Hg3Zn3S4Se2 (P3m1) | PET-MAD-S 1.6 (machine-learned potential) | ΔH_f: -0.56 eV atom⁻¹
V2Co3Al (P4/mmm) | r2SCAN (remark: without LO-TO splitting) | ω_max(Γ): 350 cm^-1
Hf2ZrSe4S2 (Cm) | mBEEF | atomic volume: 25.4 Å³ per atom
Ba2TiSnO6 (C2/m, no. 12), in the Ba2PbSnO6 lattice | HSE06+BSE (remark: doubtful: the k-points may have missed a band edge, or a crossing of bands) | binding energy E_bind of the lowest momentum-direct exciton: 0.441 eV
Be3Mg2CdSe6 (C2, no. 5) | LDA | ΔH_f: -0.85 eV atom⁻¹
PtAl3 (P63/mmc, no. 194) | PBEsol | DOS near E_F (about ±0.2 eV): 0.467 states/eV per atom
Cs2Ca2AsBi (P4mm, no. 99) | HSE06 | calculated VBM–CBM gap: 1.73 eV
CrAu5 (P4/mmm, no. 123) | MACE-MPA-0 (machine-learned potential) (remark: not the ground state; without LO-TO splitting) | ω_max(Γ): 201 cm^-1